{"formula": "Y2CdGe2", "sg": "P4/mbm", "case": "Ga substituting for Cd, 1 in 6", "xc": "SOGGA", "remark": "doubtful: it includes the strain energy of another functional's geometry", "ΔE_sub [eV]": 0.0}
{"formula": "ilmenite-type calcium metastannate", "case": "point defect Ba_Ca, 1 out of 6", "xc": "HSE", "remark": "doubtful: two programs disagree under PBEsol", "ΔE_sub [eV]": 0.9}
{"formula": "niobium trisulphide-I", "case": "point defect W_Nb (site 2 of 2), 1 out of 8", "xc": "MACE-MPA-0+D3(BJ) (machine-learned potential)", "remark": "doubtful", "ΔE_sub [eV]": 2.0}
{"formula": "NiPt", "sg": "No. 12", "case": "point defect Ag_Ni (next to 4 Ni and 8 Pt), 1 out of 16", "xc": "r²SCAN", "ΔE_sub [eV]": 0.6}
{"formula": "tetragonal strontium titanium trioxide", "sg": "No. 140", "case": "point defect Zn_Ti, 1 out of 8", "xc": "HSE", "remark": "doubtful: it includes the strain energy of another functional's geometry", "ΔE_sub [eV]": 10.7}
{"formula": "ZrPdSi", "sg": "No. 62", "case": "point defect Li_Pd, 1 out of 8", "xc": "MACE-MPA-0 (machine-learned potential)", "ΔE_sub [eV]": 1.3}
{"formula": "Pb4Sn2STe5", "sg": "P3m1", "case": "Bi substituting for Te (site 3 of 5), 1 in 20", "xc": "r²SCAN+SOC", "remark": "doubtful: it includes the strain energy of another functional's geometry", "ΔE_sub [eV]": 1.4}
{"formula": "CrPt6Ga", "sg": "No. 123", "case": "point defect Pb_Ga, 1 out of 4", "xc": "BEEF-vdW", "remark": "doubtful: it includes the strain energy of another functional's geometry", "ΔE_sub [eV]": 1.6}